Calculated properties

RbNa2AuO2 [Pnnm], at 300 K; r²SCAN; κL ∥ a (within one 100 nm grain) 1.5 W/(m·K); intragrain lattice thermal conductivity along b for a grain size of 100 nm 1.3 W/(m·K); κL ∥ c (within one 100 nm grain) 1.8 W/(m·K)
GaOF [P4_12_12], at a temperature of 600 K; r²SCAN; κL ∥ a (within one 100 nm grain) 2.4 W/(m·K); intragrain lattice thermal conductivity along b for a grain size of 100 nm 2.4 W/(m·K); κL ∥ c (within one 100 nm grain) 6.8 W/(m·K)